[HSE06] CaIr2Al9 (space group P6/mmm), Cu substituting for Ir, 25% Cu: electronic density of states near the Fermi level (within about 0.4 eV) = 0.209 states/eV per atom
[PBEsol] Mg2CoSn (space group P63/mmc), Sb substituting for Sn, 1 in 8: electronic density of states near the Fermi level (within about 0.4 eV) = 0.556 states/eV per atom
[PBEsol] Sc16SeS (space group P-62m): electronic density of states near the Fermi level (within about 0.4 eV) = 1.206 states/eV per atom, mixing energy relative to Sc₈Se and Sc₈S in the P6̄2m structure = 2.118 meV/atom
[r2SCAN] La5B2N4O2 (space group P-1), Cl substituting for O, 1 in 4: electronic density of states near the Fermi level (within about 0.4 eV) = 0.262 states/eV per atom
[LDA] Zr₄SnSe₅Te₅ (space group P3m1, trigonal): electronic density of states near the Fermi level (within about 0.4 eV) = 0.268 states/eV per atom
[r2SCAN+D4] CaC6 (space group P63/mmc), B substituting for C, 2.08% B: electronic density of states near the Fermi level (within about 0.4 eV) = 0.185 states/eV per atom
[r2SCAN+D3(BJ)] NbSn₃S₇Se (space group P3m1, trigonal), Bi replacing Sn (site 3 of 3), 1/9 substitution: electronic density of states near the Fermi level (within about 0.4 eV) = 0.228 states/eV per atom
[mBEEF] hcp Ag (space group P6₃/mmc, hexagonal), substitutional Nb impurity, 1/36 substitution (remark: doubtful): electronic density of states near the Fermi level (within about 0.4 eV) = 0.368 states/eV per atom
[AM05] La₃Ga₄Cl (lanthanum gallium chloride) (space group I4/mcm, tetragonal): electronic density of states near the Fermi level (within about 0.4 eV) = 0.416 states/eV per atom
[PBEsol] Y2Pt (space group Pnma), (001) surface, 13.1 Å film: electronic density of states near the Fermi level (within about 0.4 eV) = 0.979 states/eV per atom
[PBEsol] Ta2TiNb3Pt2 (space group C2): electronic density of states near the Fermi level (within about 0.4 eV) = 0.864 states/eV per atom, mixing energy relative to Ta₃Nb₃Pt₂ and Ti₃Nb₃Pt₂ in the R32 structure = -9.761 meV/atom
[HSE06] Zr₆CoSi₂ (zirconium cobalt silicide) (space group P31m, trigonal), neutral Si vacancy, supercell of 27 atoms: electronic density of states near the Fermi level (within about 0.4 eV) = 0.840 states/eV per atom
[HSE06] Ni2AgIn (space group P-3m1), Mg substituting for In (6-fold site), 1 in 9: electronic density of states near the Fermi level (within about 0.4 eV) = 0.443 states/eV per atom
[r2SCAN] Co-Ni-Cu compound Co₃NiCu₁₀ (space group C2, monoclinic): electronic density of states near the Fermi level (within about 0.4 eV) = 0.524 states/eV per atom, electron spin polarization in an energy window around EF = -38.26 %, largest atomic spin magnetic moment = 1.903 Bohr magnetons, mixing energy relative to Co₂Cu₅ and Ni₂Cu₅ in the Immm structure = -5.435 meV/atom
[LDA] Ta3B2 (space group P4/mbm), Ir substituting for Ta (6-fold site), 1 in 18: electronic density of states near the Fermi level (within about 0.4 eV) = 0.298 states/eV per atom
[HSE06] PdNiCuGa (space group I-4m2), Sn substituting for Ga, 1 in 8: electronic density of states near the Fermi level (within about 0.4 eV) = 0.231 states/eV per atom